Computed values

When the La-Cu compound LaCu$_{4}$ [I$\bar{4}$m2, No. 119] is calculated with DFT-r2SCAN, the colour CIELAB (L*) is 79, the colour CIELAB (a*) is 6, the colour CIELAB (b*) is 5 and the colour CIELAB (C*) is 8.
When the palladium chromium oxide Pd$_{2}$CrO$_{6}$ [P$\bar{1}$, No. 2] is calculated with r2SCAN+rVV10, the hole mass within layers is 1.9 m_e, the hole density of states mass is 4.4 m_e, the effective density of valence states at 300 K is 2.3e+20 per cm³, the distance to the next valence band of its spin is 0.00 eV and the distance to the valence top of the other spin is 0.14 eV.
We ran DFT-r2SCAN on Dy2(CO3)3 [I213] and found that its volume is 13.4 Å³ per atom.
We ran r2SCAN+rVV10 on RbTlGeOSeS [C2/m] and found that its quadrupole coupling size (S) is 23.7 MHz and its highest NQR line (S) is 12.0 MHz.